First-principles data

1. Sb2Te3, recoiling Te atom, tetradymite structure, bonded to 6 Sb, 140-atom cell at 0 K, at r2SCAN+rVV10's lattice, kicked about 3° off [0001], 48° from pointing at a bonded neighbour, on a line that passes 2.4 Å from the Sb atom 2.1 Å ahead, one trajectory after a recoil of 10.9 eV: r2SCAN (remark: not checked against measurements) trajectory maximum of E_pot − E_pot(perfect crystal) 9.28 eV
2. GaSb (space group F-43m, no. 216), Ga primary knock-on atom (PKA), PKA bonded to 4 Sb, 144-atom supercell, T = 0 K, recoil about 3° off [100] and 53° from the direction to a bonded neighbor, impact parameter 2.0 Å with the Sb atom 4.7 Å ahead, single trajectory at a PKA energy of 13.1 eV: PBEsol on r²SCAN geometries (remark: not checked against measurements) trajectory maximum of E_pot − E_pot(perfect crystal) 9.68 eV
3. GaN (space group P63mc, no. 186), N primary knock-on atom (PKA), hexagonal wurtzite lattice, struck atom bound to 4 gallium atoms, cell of 192 atoms at 0 K, a single 29.7 eV recoil in the [-0.37 1 -0.63 0.32] direction, 20° from heading straight for a bonded atom, initial line of flight missing the gallium atom 1.8 Å ahead by 0.7 Å: r²SCAN molecular dynamics (remark: may depend on the k-points and the cell's size) excess potential energy over the defect-free crystal at t = 2.78 fs 5.12 eV, excess potential energy over the defect-free crystal at t = 3.92 fs 11.63 eV, excess potential energy over the defect-free crystal at t = 5.11 fs 18.23 eV, excess potential energy over the defect-free crystal at t = 8.22 fs 9.41 eV, excess potential energy over the defect-free crystal at t = 12.12 fs 8.10 eV, excess potential energy over the defect-free crystal at t = 17.91 fs 11.18 eV
4. InGaAs2, In primary knock-on atom (PKA), CuAu-ordered zinc-blende lattice, recoiling atom coordinated by 4 As, 144-atom supercell at 0 K, launched along [0.59 -0.24 1] (47° from the nearest bonded neighbour), 1.1 Å impact parameter on the As atom 4.7 Å ahead, one trajectory, recoil energy 13.1 eV: r2SCAN (remark: not checked against measurements) trajectory maximum of E_pot − E_pot(perfect crystal) 10.33 eV
5. AlAs (space group F-43m, no. 216), Al primary knock-on atom (PKA), 10.9 eV PKA bonded to 4 As, 144-atom supercell, 0 K, recoil along [-1 1 0.2], 43° from the direction to a bonded neighbor, impact parameter 0.6 Å relative to the Al atom 4.0 Å ahead, single trajectory: r2SCAN (remark: not checked against measurements) trajectory maximum of E_pot − E_pot(perfect crystal) 9.59 eV
6. InGaZnO4, O primary knock-on atom (PKA), layered Ga/Zn-ordered phase, axes b < a < c, first shell 2 Ga and 2 Zn, N = 182, 0 K, initial velocity along [0.39 -1 -0.17], 62° from the nearest neighbour bond, O atom 4.2 Å along the track at 0.5 Å impact parameter, one trajectory, recoil energy 14.3 eV: HSE06 on r²SCAN geometries (remark: not checked against measurements; may be off, as a trajectory didn't conserve energy well; may depend on the k-points and the cell's size) trajectory maximum of E_pot − E_pot(perfect crystal) 11.82 eV
7. Si2N2O, recoiling Si atom, sinoite structure, axes c < b < a, bonded to 3 N and 1 O, 200-atom cell at 0 K, kicked along [0.15 0.22 -1], 48° from pointing at a bonded neighbour, on a line that passes 0.8 Å from the N atom 3.1 Å ahead, one trajectory after a recoil of 61.6 eV: PBEsol on r²SCAN geometries (remark: not checked against measurements) trajectory maximum of E_pot − E_pot(perfect crystal) 45.24 eV
8. MgO (space group Fm-3m), recoiling Mg atom, bonded to 6 O, 184-atom cell at 0 K, kicked along [-1 -0.88 -0.23], 42° from pointing at a bonded neighbour, on a line that passes 0.6 Å from the Mg atom 2.9 Å ahead, one trajectory after a recoil of 74 eV: HSE06 on r²SCAN geometries (remark: not checked against measurements) trajectory maximum of E_pot − E_pot(perfect crystal) 47.26 eV
9. WS2, W primary knock-on atom (PKA), 2H phase, S coordination 6, 150 atoms, 0 K, r2SCAN+rVV10 a and c, Miller-Bravais recoil direction [-1 0.5 0.5 0.29], 24° from the nearest bond, impact parameter 1.0 Å relative to the S atom 2.2 Å ahead, one trajectory, recoil energy 20.6 eV: RPBE on r²SCAN geometries (remark: not checked against measurements) trajectory maximum of E_pot − E_pot(perfect crystal) 16.59 eV
10. WSe2, W primary knock-on atom (PKA), 2H phase, Se coordination 6, 150 atoms, 0 K, r2SCAN+rVV10 a and c, Miller-Bravais recoil direction [-0.32 1 -0.68 -0.47], 16° from the nearest bond, impact parameter 0.7 Å relative to the Se atom 2.4 Å ahead, one trajectory, recoil energy 29.7 eV: r²SCAN molecular dynamics excess potential energy over the defect-free crystal at t = 1062.24 fs 13.62 eV, excess potential energy over the defect-free crystal at t = 1587.24 fs 12.10 eV
11. GaP (space group F-43m, no. 216), Ga primary knock-on atom (PKA), 13.1 eV PKA bonded to 4 P, 144-atom supercell, 0 K, recoil along [0.27 -0.77 1], 48° from the direction to a bonded neighbor, impact parameter 0.9 Å relative to the Ga atom 3.8 Å ahead, single trajectory: r2SCAN (remark: not checked against measurements) trajectory maximum of E_pot − E_pot(perfect crystal) 10.13 eV
12. HfO2, O primary knock-on atom (PKA), monoclinic baddeleyite, a < b < c, β = 99°, PKA coordinated by 3 Hf, 192-atom supercell at 0 K, recoil direction about 3° from [100] and 34° from the direction to a bonded neighbor, impact parameter 1.1 Å to the O atom 2.8 Å ahead, single trajectory at a PKA energy of 27.1 eV: r²SCAN molecular dynamics excess potential energy over the defect-free crystal at t = 27.69 fs 16.18 eV, excess potential energy over the defect-free crystal at t = 42.15 fs 17.33 eV, excess potential energy over the defect-free crystal at t = 62.41 fs 16.37 eV, excess potential energy over the defect-free crystal at t = 93.14 fs 17.49 eV, excess potential energy over the defect-free crystal at t = 138.98 fs 15.27 eV, excess potential energy over the defect-free crystal at t = 208.72 fs 14.53 eV